DFT results

According to r²SCAN+rVV10, rock-salt YN (Fm-3m) has a work of adhesion to Cu(001) by r2SCAN+rVV10 of 1.84 J/m². According to r²SCAN+rVV10, HfN5Y4 (#12) (partner: Cu(001), face: (1 0 1)) has a work of adhesion to Cu(001) by r2SCAN+rVV10 of 2.01 J/m². According to r²SCAN+rVV10, YThN2 (P4/mmm) has a work of adhesion to Cu(001) by r2SCAN+rVV10 of 2.20 J/m² and a wetting ratio with Cu(001) by r2SCAN+rVV10 of 0.54. According to r²SCAN+rVV10, Al6LiTi (#123) has a work of adhesion to Cu(001) by r2SCAN+rVV10 of 3.28 J/m² and a wetting ratio with Cu(001) by r2SCAN+rVV10 of 0.802. According to r²SCAN+rVV10, Al4Ge2PdY (#166) (partner: Cu(001), face: (0 0 1)) has a work of adhesion to Cu(001) by r2SCAN+rVV10 of 2.71 J/m² and a wetting ratio with Cu(001) by r2SCAN+rVV10 of 0.663. At the r²SCAN+rVV10 level, GaNiZr (#189) (partner: Cu(001)) shows a work of adhesion to Cu(001) by r2SCAN+rVV10 of 3.91 J/m².